formula, case, functional, remark, result
"chlorine-modified α-MoO3(010) (1.5 O/nm² of the bare surface replaced, each by 2 Cl)", "reaction O(surface) + Cl2(g) → 2 Cl(surface) + 1/2 O2(g), surface unit cell of 1.29 nm²", r2SCAN+rVV10, "not checked against measurements; a rebuilt layer, which a real surface needn't reach; the slab may be too thin", mean reaction energy (from zero up to this coverage) 0.84 eV
"Br adsorbed on clean Ru(10-10), coverage 17.4 nm⁻²", "reaction 1/2 Br2(g) → Br(surface), surface unit cell of 0.92 nm²", rev-vdW-DF2//r2SCAN+rVV10, "r2SCAN+rVV10 missed its lab check; a lower structure may exist; a rebuilt layer, which a real surface needn't reach; its electronic state is in doubt; r2SCAN+rVV10's magnetism here may be an artefact", mean reaction energy (from zero up to this coverage) -1.16 eV; mean reaction energy (from 13.1 per nm² up to this coverage) -0.24 eV
"tetragonal SrTiO3(001) (SrO termination), clean at the outset, carrying 7.4 adsorbed HF per nm²", "reaction HF(g) → HF(surface, split or whole), surface unit cell of 1.21 nm²", rev-vdW-DF2//r2SCAN+rVV10, "not checked against measurements; a rebuilt layer, which a real surface needn't reach", mean reaction energy (from zero up to this coverage) -1.74 eV; mean reaction energy (from 5.0 per nm² up to this coverage) -1.51 eV
"originally adsorbate-free Si(100) with buckled dimer rows in p(2×2) order, with 1.7 N nm⁻² added by adsorption", "reaction 1/2 N2(g) → N(surface), surface unit cell of 1.18 nm²", r2SCAN+rVV10, "this method missed its lab check on metals; a rebuilt layer, which a real surface needn't reach", mean reaction energy (from zero up to this coverage) -1.27 eV
"F adsorbed on clean Au(111), coverage 1.1 nm⁻²", "reaction F(g) → F(surface), surface unit cell of 0.87 nm²", rev-vdW-DF2//r2SCAN+rVV10, r2SCAN+rVV10 missed its lab check, mean reaction energy (from zero up to this coverage) -2.92 eV
pristine GaAs(110) after adsorption of 4.4 HBr/nm², "reaction HBr(g) → HBr(surface, split or whole), surface unit cell of 1.35 nm²", rev-vdW-DF2//r2SCAN+rVV10, r2SCAN+rVV10 missed its lab check on metals, mean reaction energy (from zero up to this coverage) -1.39 eV; mean reaction energy (from 2.2 per nm² up to this coverage) -1.44 eV
"Al2O3 (amorphous, OH-terminated, rearranged) with Br substituted for OH at an areal density of 1.8 nm⁻²", "reaction OH(surface) + HBr(g) → Br(surface) + H2O(g), surface unit cell of 1.11 nm²", HSE06//r2SCAN+rVV10, "not checked against measurements; a rebuilt layer, which a real surface needn't reach; one patch of a glass that a learned potential made", mean reaction energy (from 0.9 per nm² up to this coverage) -0.09 eV
"InP (110) surface, bare before adsorption, with 1.4 × 10¹⁴ N atoms/cm² adsorbed", "reaction 1/2 N2(g) → N(surface), surface unit cell of 1.47 nm²", rev-vdW-DF2//r2SCAN+rVV10, "r2SCAN+rVV10 missed its lab check on metals; a rebuilt layer, which a real surface needn't reach; this coverage is unstable against its neighbours, or a lower structure was missed", mean reaction energy (from zero up to this coverage) 0.69 eV
initially bare rutile GeO2(110) surface at HF coverage of 1.9 nm⁻², "reaction HF(g) → HF(surface, split or whole), surface unit cell of 1.07 nm²", RPA@PBEsol//r2SCAN+rVV10, not checked against measurements; sensitive to the slab's thickness, mean reaction energy (from zero up to this coverage) -1.72 eV
"hydroxylated m-ZrO2 (001) surface, bridging OH density 7.5 nm⁻², following replacement of 5.6 OH nm⁻² by Br", "reaction OH(surface) + 1/2 Br2(g) → Br(surface) + 1/2 O2(g) + 1/2 H2(g), surface unit cell of 1.07 nm²", RPBE//r2SCAN+rVV10, not checked against measurements, mean reaction energy (from zero up to this coverage) 1.96 eV
"α-quartz SiO2(10-10) with 7.6 vicinal silanols per nm², after adsorbing 1.5 HF per nm²", "reaction HF(g) → HF(surface, split or whole), 1.31 nm² cell", RPBE//r2SCAN+rVV10, not checked against measurements, mean reaction energy (from zero up to this coverage) -0.40 eV; mean reaction energy (from 0.8 per nm² up to this coverage) -0.33 eV
"initially bare Rh(100), after adsorbing 27.9 F per nm²", "reaction HF(g) → F(surface) + 1/2 H2(g), 1.15 nm² cell", RPBE//r2SCAN+rVV10, "r2SCAN+rVV10 missed its lab check; a rebuilt layer, which a real surface needn't reach; its electronic state is in doubt; r2SCAN+rVV10's magnetism here may be an artefact", mean reaction energy (from zero up to this coverage) 0.82 eV
initially bare bixbyite Y2O3(111) surface at an adsorbed HBr coverage of 3.1 nm⁻², "reaction HBr(g) → HBr(surface, split or whole), surface unit cell of 1.94 nm²", r2SCAN+rVV10, "not checked against measurements; a rebuilt layer, which a real surface needn't reach", mean reaction energy (from zero up to this coverage) -2.98 eV; mean reaction energy (from 1.5 per nm² up to this coverage) -2.43 eV
"Ge(111) with a full Cl monolayer, one per outermost Ge, plus 14.4 adsorbed O per nm²", "reaction H2O(g) → O(surface) + H2(g), surface unit cell of 1.25 nm²", RPBE//r2SCAN+rVV10, "r2SCAN+rVV10 missed its lab check on metals; a rebuilt layer, which a real surface needn't reach", mean reaction energy (from zero up to this coverage) 0.43 eV
initially bare NbN(100) with 2.6 N per nm² removed and 3 F put in place of each, "reaction N(surface) + 3/2 F2(g) → 3 F(surface) + 1/2 N2(g), surface unit cell of 0.78 nm²", r2SCAN+rVV10, not checked against measurements, mean reaction energy (from zero up to this coverage) -11.24 eV
"ZrN (100) surface, bare before adsorption, with 9.5 × 10¹⁴ O atoms/cm² adsorbed", "reaction H2O(g) → O(surface) + H2(g), surface unit cell of 0.84 nm²", rev-vdW-DF2//r2SCAN+rVV10, "not checked against measurements; a rebuilt layer, which a real surface needn't reach; the slab may be too thin", mean reaction energy (from zero up to this coverage) -1.43 eV